Compound  Case  Functional  Result
second transition state in the aqueous cleavage of the Ge-Ge bond of Ge(GeH3)(OH)2-GeH3 (a cluster model of germanium) by HF2⁻ with NH4⁺  3 further explicit waters, etchant at 1 mol/L, its parts already together, direct path with no adduct; at this point: H transfer  B3LYP-D4/C-PCM  r(Ge–Ge_leaving) 4.225 Å; modulus of the imaginary frequency ωi 1004 cm-1
Ge(OH)₃-GeH₃ in an aqueous medium  unreacted, with the bond to be attacked shown as a dash  B3LYP-D4/C-PCM  r(Ge–Ge_leaving) 2.442 Å
transition state in the aqueous cleavage of the Ge-Ge bond of GeH2(GeH3)-GeH3 (a cluster model of germanium) by HF with HCl  3 further explicit waters, etchant at 1 mol/L, its parts already together, direct path with no adduct; at this point: Ge-F forms, Ge-Ge breaks and 2 H transfers  B3LYP-D4/C-PCM  r(Ge–Ge_leaving) 2.855 Å; modulus of the imaginary frequency ωi 526 cm-1; length of the partially formed Ge-F bond 2.032 Å; angle of the bond being formed to the leaving-group bond 168 deg